Computed values

Q: What does r2SCAN shifted to the HSE06 gap give for NaCa2GaF8 in Cmmm?
A: The refractive index extrapolated to infinite wavelength is 1.40, the high-frequency relative permittivity is 1.96, the index of refraction at 589 nm is 1.41, the Δn(λ → ∞) is 0.023, the Δn at 589 nm is 0.024 and the ν$_d$ is 100.

Q: What does r2SCAN+rVV10 shifted to the HSE06 gap give for triclinic C21H13CdNO4 in P-1, triclinic?
A: The refractive index extrapolated to infinite wavelength is 1.89, the high-frequency relative permittivity is 3.57, the index of refraction at 589 nm is 1.98, the Δn(λ → ∞) is 0.503, the Δn at 589 nm is 0.607 and the ν$_d$ is 12.

Q: What does r2SCAN shifted to the HSE06 gap give for Ag4TeO5 in I4/m?
A: The refractive index extrapolated to infinite wavelength is 2.67, the high-frequency relative permittivity is 7.13, the index of refraction at 589 nm is 2.66, the Δn(λ → ∞) is 0.009, the Δn at 589 nm is 0.612 and the direct absorption edge (α = 1 μm⁻¹) is 1.01 eV.

Task: estimate the r2SCAN shifted to the HSE06 gap result for CaSi$_6$N$_8$ in Imm2.
Answer: refractive index extrapolated to infinite wavelength 2.02, high-frequency relative permittivity 4.07, index of refraction at 589 nm 2.06, Δn(λ → ∞) 0.040, Δn at 589 nm 0.045 and ν$_d$ 37

Q: What does r2SCAN+U shifted to the HSE06 gap give for K2Fe2NpO6 in Cm?
A: The refractive index extrapolated to infinite wavelength is 2.06, the high-frequency relative permittivity is 4.25, the index of refraction at 589 nm is 2.41, the Δn(λ → ∞) is 0.275, the Δn at 589 nm is 0.743 and the direct absorption edge (α = 1 μm⁻¹) is 2.08 eV.

Q: What does r2SCAN+rVV10 shifted to the HSE06 gap give for the tin oxide Sn$_3$O$_4$ in P2$_1$/c?
A: The refractive index extrapolated to infinite wavelength is 2.34, the high-frequency relative permittivity is 5.46, the index of refraction at 589 nm is 2.53, the Δn(λ → ∞) is 0.115, the Δn at 589 nm is 0.195 and the direct absorption edge (α = 1 μm⁻¹) is 2.81 eV.

Task: estimate the r2SCAN+rVV10 shifted to the HSE06 gap result for BaCu$_2$Sb$_2$Se$_6$ in P$\bar{1}$.
Answer: refractive index extrapolated to infinite wavelength 3.30, high-frequency relative permittivity 10.9, index of refraction at 589 nm 3.44, Δn(λ → ∞) 0.668, Δn at 589 nm 0.529 and direct absorption edge (α = 1 μm⁻¹) 1.02 eV

Q: What does r2SCAN shifted to the HSE06 gap give for the sodium copper fluoride NaCu$_2$F$_6$ in C2/m?
A: The refractive index extrapolated to infinite wavelength is 2.22, the high-frequency relative permittivity is 4.93, the index of refraction at 589 nm is 1.39, the Δn(λ → ∞) is 1.469, the Δn at 589 nm is 0.999 and the direct absorption edge (α = 1 μm⁻¹) is 1.01 eV.